According to r2SCAN, LiSn2P2 in R-3m has an energy of formation of -0.26 eV per atom.

At the r2SCAN+rVV10 level, Ag3Au5S4 in P1 shows an energy of formation of -0.08 eV per atom.

According to r2SCAN+D4, Hg₃O₂I in P1̄ has an energy of formation of -0.36 eV per atom.

When NaNO3 (R-3c) is measured, the formation enthalpy is -466.68 kJ/mol (298 K). At the r2SCAN level, NaNO₃ in C2/c shows an energy of formation of -0.97 eV per atom.

Measurements on Ba3N2 (phase not stated) find a formation enthalpy of -364 kJ/mol (298 K). According to r2SCAN, Ba₃N₂ in R3̄c has an energy of formation of -0.50 eV per atom.

At the r2SCAN+U level, CoMn₂O₄ in Fddd shows an energy of formation of -1.84 eV per atom.

According to r2SCAN+U, FrFeMo₂O₈ in C2/m has an energy of formation of -1.98 eV per atom.

According to r2SCAN+rVV10, Rb₂CuMoCl₆ in P6̄m2 has an energy of formation of -1.57 eV per atom.

According to r2SCAN, Dy₂SiTe in R3̄m has an energy of formation of -1.29 eV per atom.

According to r2SCAN+rVV10, Mg4P2Te in R-3m has an energy of formation of -0.84 eV per atom.

At the r2SCAN level, UIrPN in P4/nmm shows an energy of formation of -1.29 eV per atom.

According to PBE, Rb₂NiCl₆ in Fm3̄m has an energy of formation of -1.20 eV per atom.

According to r2SCAN, In₂CrTe₃S in Pmmn has an energy of formation of -0.47 eV per atom.

At the r2SCAN level, LiCo2Ge in Fm-3m shows an energy of formation of -0.07 eV per atom.

At the HSEsol level, Rb₂K₂BeP₂ in R3̄m shows an energy of formation of -0.40 eV per atom.

According to r2SCAN+rVV10, LiMoCl₄ in P2/c has an energy of formation of -1.53 eV per atom.

According to HSE06+D3, TlPt₂Se₃ in P3̄m1 has an energy of formation of -0.49 eV per atom.

According to PBEsol, BaPt₃ZnSi₄ in Cmcm has an energy of formation of -0.69 eV per atom.

According to r2SCAN, ZrAg in Cmcm has an energy of formation of 0.02 eV per atom.

In the lab, CoO (cubic, Fm-3m) shows a formation enthalpy of -239.3 kJ/mol (298 K). According to r2SCAN+U, CoO in Pm-3n has an energy of formation of -1.13 eV per atom.

At the PBE level, Rh7Ga3 in C2/m shows an energy of formation of -0.37 eV per atom.

According to r2SCAN+U, AgFe2F3 in C2 has an energy of formation of -1.38 eV per atom.

According to r2SCAN, NaRhGeO₄ in P2₁/m has an energy of formation of -1.58 eV per atom.

According to r2SCAN, HfIrSi in P-62m has an energy of formation of -1.13 eV per atom.

According to r2SCAN, Pd2CoGa in I4/mmm has an energy of formation of -0.34 eV per atom.

At the r2SCAN+U level, K₂GeO₃ in Cmc2₁ shows an energy of formation of -1.99 eV per atom.

According to r2SCAN+rVV10, Tl₂AgBSe₄ in P1̄ has an energy of formation of -0.25 eV per atom.

According to r2SCAN, RbFeVO₄ in I4̄ has an energy of formation of -2.19 eV per atom.

At the r2SCAN level, CaIn₂Te₄ in Cccm shows an energy of formation of -0.83 eV per atom.

At the r2SCAN+rVV10 level, BeHAsO₄·H₂O in P1 shows an energy of formation of -1.55 eV per atom.

According to r2SCAN, Gd₂Ni₂Pb in P4/mbm has an energy of formation of -0.44 eV per atom.

At the r2SCAN+U level, MnIn₂CrO₇ in C2/m shows an energy of formation of -1.92 eV per atom.